DFT results

Formula & Space group & Theory & Remark & ΔE$_{mix}$ vs. R-3m Sc$_{2}$AsSe and R-3m Sc$_{2}$PSe [meV atom⁻¹] \\
\hline
As1 P1 Sc4 Se2 & P2/m & LDA & doubtful: it includes the strain energy of another functional's geometry & 2.172 \\